{"formula": "cubic AgCo", "sg": "Pm-3m, No. 221", "xc": "WC", "density of states within about 0.2 eV of the Fermi energy [states/eV per atom]": 1.265, "mean Fermi speed [10⁵ m/s]": 3.048, "degree of spin polarisation around E_F [%]": -73.42, "highest spin magnetic moment among all atomic sites [Bohr magnetons]": 1.765}
{"formula": "NiRhCo", "sg": "P3m1", "xc": "SevenNet-0 (machine-learned potential)", "E_f [eV/atom]": 0.1}
{"formula": "TiO2", "sg": "P42/nmc", "case": "on the lattice of HfO2", "lab value": "unstrained TiO2 (anatase, I41/amd): smallest direct gap = 3.5 eV", "xc": "GW (G0W0 from PBE)", "computed lowest direct band-gap energy E_dir [eV]": 3.248}
{"formula": "hexagonal IrRu", "sg": "P-6m2, No. 187", "case": "lattice parameters set to LiIr values", "xc": "GGA-PBEsol", "mean Fermi speed [10⁵ m/s]": 5.570, "unscreened plasma energy averaged over polarisation directions [eV]": 8.818, "intraband plasma frequency ω_p (E ∥ ab) [eV]": 8.696, "free-carrier plasma energy in the c direction [eV]": 9.059, "product of resistivity and electron mean free path, averaged over directions [10⁻¹⁶ Ω m²]": 4.410, "in-plane ρλ product [10⁻¹⁶ Ω m²]": 4.859}